Calculated properties

Si(111):H, one H on each top Si atom, after substituting F for 5.2 H per nm², removal of one surface atom as SiF(g), 1.15 nm^2 surface supercell | HSE06//r2SCAN+rVV10 (remark: not checked against measurements; an upper bound) | removal energy at the easiest site found, with any ligands taken from the surface: 6.14 eV
bare Al(111) following oxygen adsorption, 3.6 × 10¹⁴ cm⁻² O added, removal of one surface atom as Al(g), 0.83 nm^2 surface supercell | rev-vdW-DF2//r2SCAN+rVV10 (remark: not checked against measurements; an upper bound) | removal energy at the easiest site found, with any ligands taken from the surface: 4.30 eV